Crystal & Theory & Result \\
\hline
WSi$_2$(110) deposited on ZnSe(110) & r2SCAN+rVV10 & smallest cross-interface atomic separation 2.47 Å; interfacial dipole shift -0.500 eV \\
Sm(0001) deposited on rhombohedral BaTiO$_3$(11-20) & r2SCAN+rVV10 & smallest cross-interface atomic separation 2.25 Å; interfacial dipole shift -0.205 eV \\
ErMg(110) deposited on CuAlTe$_2$(110) & r2SCAN+rVV10 & smallest cross-interface atomic separation 2.60 Å; interfacial dipole shift -0.260 eV \\
Ag(111) deposited on WS$_2$(0001) & r2SCAN+rVV10 & smallest cross-interface atomic separation 2.85 Å; interfacial dipole shift 0.333 eV \\
Fm-3m ThGe(100) on Cc Ga2S3(010) & r2SCAN+rVV10 & smallest cross-interface atomic separation 2.29 Å \\
ZrGe(010) deposited on Bi$_2$Se$_3$(0001) & r2SCAN+rVV10 & smallest cross-interface atomic separation 2.66 Å; interfacial dipole shift -1.44 eV \\
Pm-3m KMgF3(100) on Fd-3m Ge(100) & r2SCAN+rVV10 & smallest cross-interface atomic separation 2.54 Å; interfacial dipole shift -0.898 eV \\
P6/mmm YSi2(10-11) on P63/mmc MoS2(0001) & r2SCAN+rVV10 & smallest cross-interface atomic separation 2.76 Å; interfacial dipole shift -0.437 eV \\
ErAs(100) deposited on SnO$_2$(110) & r2SCAN+rVV10 & smallest cross-interface atomic separation 2.21 Å; interfacial dipole shift -1.86 eV \\
TiO$_2$(112) (I4$_1$/amd) deposited on rhombohedral LaAlO$_3$(01-12) & r2SCAN+rVV10 & smallest cross-interface atomic separation 1.82 Å \\
I4/mmm TiAl3(112) on C2/c Ta2O5(100) & r2SCAN+rVV10 & smallest cross-interface atomic separation 1.88 Å; interfacial dipole shift -0.255 eV \\
Au(100) deposited on RuS$_2$(100) & r2SCAN+rVV10 & smallest cross-interface atomic separation 2.39 Å; interfacial dipole shift 0.576 eV \\
Pt(110) deposited on Li$_3$N(10-10) & r2SCAN+rVV10 & smallest cross-interface atomic separation 2.14 Å; interfacial dipole shift 3.64 eV \\
Na$_3$AgO$_2$(001) deposited on Cu$_2$ZnSnS$_4$(100) & r2SCAN+rVV10 & smallest cross-interface atomic separation 2.70 Å \\
P63/mmc Tb(0001) on P-4m2 InGaSb2(112) [zincblende (110)] & r2SCAN+rVV10 & smallest cross-interface atomic separation 2.85 Å; interfacial dipole shift -0.877 eV \\
Imm2 Cu2GeTe3(010) on Fm-3m PbSe(100), fit 3 & r2SCAN+rVV10 & smallest cross-interface atomic separation 2.50 Å; interfacial dipole shift 0.440 eV \\
Na$_2$HgO$_2$(001) deposited on trigonal GeO$_2$(10-11) & r2SCAN+rVV10 & smallest cross-interface atomic separation 1.74 Å \\
Rh(111) deposited on SrSb$_2$O$_6$(11-20) & r2SCAN+rVV10 & smallest cross-interface atomic separation 1.96 Å; interfacial dipole shift -0.361 eV \\
Ba$_3$SnO(100) deposited on ilmenite-type CaSnO$_3$(10-14) & r2SCAN+rVV10 & smallest cross-interface atomic separation 2.40 Å; interfacial dipole shift -0.824 eV \\
Ni$_2$In$_3$(01-11) deposited on BeSe(110) & r2SCAN+rVV10 & smallest cross-interface atomic separation 2.36 Å; interfacial dipole shift -0.188 eV \\
Pm-3m FeCo(110) on Pnnm OsSb2(010) & r2SCAN+rVV10 & smallest cross-interface atomic separation 2.43 Å; interfacial dipole shift 0.347 eV \\
Pm-3m HfIr3(100) on P-4m2 CdZnTe2(001) [zincblende (100)] & r2SCAN+rVV10 & smallest cross-interface atomic separation 2.49 Å; interfacial dipole shift 0.430 eV \\
Ag(111) deposited on BiCuS$_2$(001), fit 3 & r2SCAN+rVV10 & smallest cross-interface atomic separation 2.52 Å; interfacial dipole shift -0.0420 eV \\
F-43m ScPdSb(100) on Fd-3m Si(100), fit 2 & r2SCAN+rVV10 & smallest cross-interface atomic separation 2.36 Å; interfacial dipole shift -1.02 eV \\